First-principles data

HSE06 gives substitutional Au in cubic diamond (C) (charge -2, spin 1/2, about Cs symmetry, nucleus: C with 4 C at 1.49 to 1.57 Å, 1.49 Å from the atom with the most spin, mean of 2 alike) an isotropic ¹³C hyperfine coupling a of -18.2 MHz, an axial ¹³C hyperfine coupling b (A∥ = a + 2b) of -0.44 MHz, a net spin on the atom (in its Voronoi cell) of -0.003 electrons, a net s spin on the atom (in its PAW sphere) of -0.003 electrons and a net p spin on the atom (in its PAW sphere) of -0.012 electrons.